First-principles data

Within DFT-LDA, the CuNiSn₆ (112̄0) surface in R3̄, no. 148 (film thickness 9.3 Å) is found to have a work function Φ of 4.4 eV.

Within CAM-B3LYP, Te incorporated on the S sublattice (Te_S) (4-fold site) in MgS₈V₄ in F4̄3m, no. 216 (on 1 of 32 sublattice sites) is found to have a calculated largest Eg near the Fermi energy of 3.163 eV, a calculated E_LUMO − E_HOMO of 3.163 eV, a M_tot per cell of 24 μB and a maximum local spin moment of 1.838 μB.

Within HISS, AlBGaN₃ in Cmc2₁, no. 36 is found to have a calculated largest Eg near the Fermi energy of 5.940 eV and a calculated E_LUMO − E_HOMO of 5.940 eV.

SeTi in Pnma, no. 62 was studied in rev-vdW-DF2, where its electronic density of states near the Fermi level (within about 0.2 eV) equals 0.589 states/eV per atom.